Calculated properties

At the r2SCAN level, Au4Ag3Mn (I4/mmm) shows an Ag–Au nearest-neighbor distance of 2.85 Å, a Mn–Au nearest-neighbor distance of 2.85 Å and a distance between nearest silver atoms of 2.91 Å.

According to r2SCAN+rVV10, Au2RbCs3As2 (Pm) has an Au–As nearest-neighbor distance of 2.50 Å, a Rb–Au nearest-neighbor distance of 3.59 Å, a Cs–As nearest-neighbor distance of 3.61 Å, a Cs–Au nearest-neighbor distance of 3.67 Å and a Cs–Rb nearest-neighbor distance of 3.67 Å.